Calculated properties

DFT-PBEsol gives the (110) surface of Cs2BrI [P4/mmm] (9.3 Å film) a valence band maximum below the vacuum level of 5.09 eV. rev-vdW-DF2 gives an isolated sheet of rhombohedral GeSb₂Te₄ (GST124) [No. 160] (1-layer) (remark: doubtful) a valence band maximum below the vacuum level of 4.74 eV. DFT-PBE gives a (101) film of GeO2 (about 7 Å thick) a valence band maximum below the vacuum level of 7.29 eV. DFT-PBEsol predicts that the (110) surface of chalcopyrite CuGaTe2 [I-42d] (4.2 Å film) has a valence band maximum below the vacuum level of 5.03 eV. DFT-PBEsol predicts that the (101) surface of CdIn2Se4 [I-42m] (5.3 Å film) has a valence band maximum below the vacuum level of 5.88 eV. HSEsol gives the (11-20) face of InN (indium nitride) (3.6 Å thick film) a valence band maximum below the vacuum level of 6.22 eV. r2SCANh gives a sheet of BP a valence band maximum below the vacuum level of 5.48 eV. DFT-PBEsol predicts that the (11-20) face of trigonal SrZn₂Sb₂ [No. 164] (6.7 Å thick film) has a valence band maximum below the vacuum level of 3.77 eV. DFT-PBE predicts that the (110) face of chalcopyrite copper aluminum disulfide (9.4 Å thick film) has a valence band maximum below the vacuum level of 5.55 eV. DFT-r2SCAN predicts that the (0001) face of beta-silicon nitride (7.3 Å thick film) has a valence band maximum below the vacuum level of 6.02 eV. PBE+D3(BJ) gives an isolated sheet of monoclinic ordered W₀.₅Mo₀.₅Se₂ [No. 12] (2 ML) a valence band maximum below the vacuum level of 5.00 eV. HSEsol predicts that the (11-20) face of rhombohedral CsKPtCl₃Br₃ [No. 160] (3.7 Å thick film) has a valence band maximum below the vacuum level of 7.42 eV.